Simulation summary

- Au5Ag2Al (Pbam, No. 55): PET-OMAD-S (machine-learned potential) volume 16.6 Å³ per atom
- cuprite (Cu2O), Ru_Cu, sublattice concentration 1/16: r²SCAN substitution energy 1.90 eV
- Sc2SnO2 (I4/mmm), (100) surface, 7.1 Å film: SG4 work function 3.04 eV
- CsVF3 (Pm-3m), neutral H interstitial, 30-atom cell: PBEsol+DMFT largest lasting moment of a d shell in the paramagnet 2.968 μB, largest instantaneous moment of a d shell 3.002 μB